Calculated properties

crystal	space group	system	functional	remark	result
CHNH(a) → HCN(a) + H(a) on the Al-terminated (100) face of NiAl	-	-	RPBE//rev-vdW-DF2	not checked against measurements	reaction energy for separately adsorbed reactants and products 0.50 eV
extra Rh atom in borophosphosilicate glass at a 3:2:14 ratio of B to P to Si	-	q = 0, mean over supercells	r2SCAN	the glass is a bond-switching model	QTAIM charge of Rh at the start of migration 0.31 e; net spin moment at the start of migration 1 μB; distance from Rh to its nearest atom at the start of migration 1.95 Å; E_strain(IS) of the amorphous host, migration 5.21 eV
HCN* → CN* + H* over Ir(111) with a CN precoverage of 6.8 per nm²	-	surface cell area 1.03 nm²	r2SCAN+rVV10//rev-vdW-DF2	not checked against measurements; the layer rearranges into a higher form than its reference, and a lower one may exist; the search may have missed a lower arrangement of the layer	reaction energy for separately adsorbed reactants and products 1.35 eV
a-InGaZnO (In:Ga:Zn = 2:3:1)	-	O atom (neighbours Ga at 1.80 Å (which has 4 O), Ga at 1.89 Å (4 O), Zn at 2.14 Å (5 O)), non-defective cell, melt-quench realization 7	LAK ΔSCF on r2SCAN geometries	not checked against measurements; a learned potential made the glass	O 1s core-level binding energy shift relative to the O average in the defect-free film -0.44 eV
gaseous MnF2	-	name: manganese difluoride	binary-encounter-Bethe (BEB) theory on G0W0 levels//ωB97X-D3(BJ)	not checked against measurements	σ_max (total electron-impact ionization) 6.07 Å²; energy of the electron-impact ionisation cross-section maximum 114 eV
hexagonal La2O3	P-3m1	Sc on La's site, net spin 0 μB at charge 0 and 1 μB at charge -1	DD-r2SCAN	the host itself traps this carrier about as well	(0/-) thermodynamic transition level above the valence band edge 5.40 eV; (0/-) thermodynamic transition level below the conduction band edge 0.63 eV
amorphous SiO₂ surface bearing 4.1 OH groups per nm²	-	reaction O-H* + O-AlBr2* → (O)2AlBr* + HBr (later ligand exchange; following O-H* + AlBr3 → O-AlBr2* + HBr; the grafted Al is bonded to one O and one OH of the surface), 1.45 nm² surface cell	HSE06-D3(BJ)//r2SCAN+rVV10	not checked against measurements; one patch of a glass that a learned potential made	reaction energy to separated products at the most favorable site found 1.53 eV
isolated Sn adatom on Cl-terminated Si(100)-(2×1) (one Cl per dimer atom)	-	-	transition-state theory on r2SCAN+rVV10	this method missed its lab check on barriers; the adatom is metastable, as it's lower once it enters or rearranges the surface; may depend on the cell and k-mesh	adatom hop rate per path along the easy diffusion direction at 25 °C 2.1 s⁻¹; adatom hop rate per path along the easy diffusion direction at 100 °C 510 s⁻¹; adatom hop rate per path along the easy diffusion direction at 250 °C 260000 s⁻¹; adatom hop rate per path along the easy diffusion direction at 400 °C 8.4e+06 s⁻¹
hexagonal Pd₂Si	#189	vacancy-mediated migration of Sb, substitutional on the Pd site, paired with V_Pd	r2SCAN	not checked against measurements; the whole cell distorts, so it may depend on the cell's size; an upper bound; activation energies built on it missed their lab check	activation energy for migration within the (001) plane 1.29 eV; Em (3D), upper bound 2.63 eV; peak energy of the highest impurity–vacancy exchange step, measured from the most strongly bound impurity–vacancy pair 1.29 eV
metathesis reaction Sc(CH₃)₂Br + Al(CH₃)₃ → Sc(CH₃)₃ + Al(CH₃)₂Br in the gas phase	-	-	collision-limit rate theory on CCSD(T)//ωB97X-D3(BJ)	not checked against measurements; no saddle was found, and the real rate may be far lower; the pair may be trapped as a complex	log10 of an upper bound on the high-pressure-limit rate coefficient in cm³ molecule⁻¹ s⁻¹ at 100 °C -18.5; log10 of an upper bound on the high-pressure-limit rate coefficient in cm³ molecule⁻¹ s⁻¹ at 200 °C -16.4; log10 of an upper bound on the high-pressure-limit rate coefficient in cm³ molecule⁻¹ s⁻¹ at 300 °C -15.0; log10 of an upper bound on the high-pressure-limit rate coefficient in cm³ molecule⁻¹ s⁻¹ at 400 °C -14.0
Ge(111):H (1 H per top Ge)	-	etch step (*Ge)GeHF2 → *GeF + GeHF(g) (GeHF leaving), 1.25 nm² surface cell	r2SCAN+rVV10	the saddle covers only part of the step	Ge-F distance at the transition state (a bond that the reaction forms) 2.08 Å; germanium–fluorine separation in the transition state for the bond that breaks 1.96 Å; scissile Ge–Ge bond length in the transition-state geometry 2.72 Å
a-InGaZnO (In:Ga:Zn = 3:2:1)	-	O atom (neighbours Ga at 1.91 Å (which has 5 O), In at 2.06 Å (6 O), In at 2.18 Å (6 O), In at 2.32 Å (6 O); 2.36 Å from the defect) at an O vacancy (charge +2; the missing O was bonded to 3 In and 1 Zn; nearest metals In at 2.3 Å, In at 2.3 Å, Zn at 2.5 Å, In at 2.5 Å and Ga at 3.4 Å)	HSE06 on r2SCAN geometries	such values missed their lab check; a learned potential made the glass; includes a lasting rearrangement of the glass	NQCC C_Q for ¹⁷O 1.66 MHz; EFG asymmetry parameter η 0.30
Co interstitial in a-Ge₂As₃Se₅	-	defect charge +2, energetically preferred site of each cell, arithmetic mean over cells	r2SCAN	this method missed its lab check; a learned potential made the glass; the guest binds to a flaw of the glass in some cells	separation of the cobalt atom from its closest neighbor 2.34 Å
antiparallel bilayer of GaSe-type AlSe on ZrS2 sliding from AbC AccA to AbC BaaB stacking	-	registry given bottom first, anions in caps, strained to a shared lattice constant a	HSE06-D3(BJ) on r2SCAN+rVV10 geometries	not checked against measurements	change in electrostatic potential difference across the slab (vacuum above minus vacuum below) -27.0 mV; switchable 2D polarization (half the absolute change in out-of-plane dipole moment per unit area) 0.119 pC/m
SiMe3Cl adsorbed on chlorinated α-Al2O3(0001), with 5.1 terminal Cl and 5.1 bridging OH per nm²	-	coverage 0.73 × 10¹⁴ cm⁻², molecular state	r2SCAN+rVV10	not checked against measurements	E_slab+ads − E_slab − E_ads,free -0.37 eV
a-InGaZnO (In:Ga:Zn = 1:4:1)	-	O atom (neighbours Ga at 1.86 Å (which has 4 O), Ga at 1.94 Å (5 O), Zn at 2.05 Å (4 O), Zn at 2.17 Å (4 O); 2.48 Å from the defect) at an O vacancy holding one H (charge -1; as H on metal; the missing O was bonded to 3 Ga and 1 Zn; nearest metals Ga at 1.5 Å, Ga at 1.8 Å, Zn at 2.2 Å, Ga at 2.4 Å and Zn at 3.4 Å)	LAK ΔSCF on r2SCAN geometries	not checked against measurements; a learned potential made the glass; it may ionize in a larger cell; metals trap two of the electrons, and in HSE06 such forms are almost never as stable as charge +1; without the cell's charged background, about 0.2 eV higher per unit of positive charge	O 1s core-level binding energy shift relative to the O average in the defect-free film -0.19 eV